Computed values

formula  case  functional  remark  ¹⁷O quadrupole coupling C_Q (eQV_zz/h) [MHz]  asymmetry η_Q of the quadrupole coupling tensor
InGaZnO4 in a low-density amorphous state at 5.24 g/cm³  O atom (bonded to 2 In, 1 Ga and 1 Zn; 3.97 Å from the defect) at interstitial H (charge +1; as a hydroxyl; nearest metals Zn at 2.5 Å, Zn at 2.6 Å, Zn at 2.6 Å, In at 2.7 Å and In at 3.2 Å)  DFT (r2SCAN)  such values missed their lab check; a learned potential made the glass; includes a lasting rearrangement of the glass  3.74  0.28